Computed values

Q: What does PET-OMat-S (machine-learned potential) give for ThSb2 (space group P4/nmm) (-0.75% biaxial strain in the (110) plane) (remark: without LO-TO splitting)?
A: The ω_max(Γ) is 142 cm-1.

Task: estimate the DFT-PBE result for GdInN2 (space group R-3m) (biaxially strained by +2% in the (0001) plane).
Answer: volume per atom 14.6 Å³ per atom

Task: estimate the MACE-MPA-0+D3(BJ) (machine-learned potential) result for ZrSe2 (space group P-3m1) (+2% uniaxial strain along [1-100]).
Answer: volume per atom 25.0 Å³ per atom

Q: What does HSEsol give for rutile (titanium dioxide)?
A: The calculated VBM–CBM gap is 3.28 eV.
Measurements on it find a band gap of 3.02 eV (rutile, indirect).